When a neutral Pd-on-Cu antisite (next to 8 Cu, 2 Pd and 2 Pt) in PtPdCu6 (space group P4/mmm) (32-atom cell) is calculated with r²SCAN, the mean outward shift of the defect site's first shell of neighbours is 0.034 Å and the largest shift of a host atom is 0.078 Å.
We ran r2SCAN+rVV10 on the neutral germanium vacancy (site 2 of 4) in monoclinic ordered GeS$_{0.25}$Se$_{0.75}$ (space group Pc, #7) (32-site supercell) and found that its mean outward shift of the defect site's first shell of neighbours is 0.038 Å and its largest shift of a host atom is 0.635 Å.
We ran r²SCAN on a neutral Ag vacancy in Y4Ag (space group I4/mmm) (25-atom cell) and found that its mean outward shift of the defect site's first shell of neighbours is -0.028 Å and its largest shift of a host atom is 0.048 Å.
We ran r²SCAN on a neutral Rb vacancy in Rb2CrH5 (space group P4/mmm) (32-atom cell) (remark: not the ground state) and found that its mean outward shift of the defect site's first shell of neighbours is 0.159 Å and its largest shift of a host atom is 0.305 Å.